[r²SCAN+rVV10] C3H6BiN9O (P21/c): O quadrupolar coupling magnitude = 10.2 MHz, highest nuclear quadrupole resonance frequency of oxygen = 3.05 MHz
[r²SCAN+U] NiHfF6 (R-3): Hf quadrupolar coupling magnitude = 128 MHz, highest nuclear quadrupole resonance frequency of hafnium = 27.4 MHz, principal EFG component V_zz at the F site = 7.85 ×10²¹ V/m², (V_xx − V_yy)/V_zz at the F site = 0.14